First-principles data

- C3H9ClSn [P21/m]: vdW-DF-cx computed band gap 4.97 eV
- VFe2C [Pna2_1, orthorhombic], -0.75% uniaxial strain along [100]: DFT-PBEsol density of states within about 0.4 eV of the Fermi level 0.967 states/eV per atom, spin polarisation near the Fermi level -14.73 %, largest spin moment on one atom 0.725 μB, energy relative to the unstrained cell 0.600 meV/atom, uniaxial stress, positive in tension -2.558 GPa
- CuV2O6 [P-1, triclinic], +2% uniaxial strain along [001]: DFT-HSE06 net moment 0.11 μB per atom
- NaAc2FeS6 [Fm-3m]: DFT-HSE06 net moment 0.30 μB per atom
- 211 MAX phase Zr2AlC: SevenNet-0 (machine-learned potential) bulk modulus 121 GPa
- Ni3Cu2Zn3 [Immm, orthorhombic], +3% biaxial strain in the (001) plane, other dimensions held: SOGGA computed band gap 0.00 eV
- LaRuFeSi2 [I-4m2, tetragonal]: PET-OMat-S (machine-learned potential) (remark: without LO-TO splitting) top optical phonon 421 cm⁻¹
- NbRh2 [Fd-3m]: DFT-r2SCAN bulk modulus 254 GPa
- VS3 [P-1, triclinic], +3% shear strain between [100] and [010]: PBEsol+DMFT largest lasting moment of a d shell in the paramagnet 1.017 μB, largest instantaneous moment of a d shell 1.929 μB, mass enhancement of the quasiparticles 3.178
- TiMoNiRu5 [Pmm2, orthorhombic]: DFT (LDA) volume 13.1 Å³ per atom
- La2MnZnAs2S2 [P-4m2]: AM05 largest spin moment on one atom 3.920 μB
- Bi8Te3 [R-3m, rhombohedral]: SevenNet-0+D3(BJ) (machine-learned potential) (remark: without LO-TO splitting) top optical phonon 130 cm⁻¹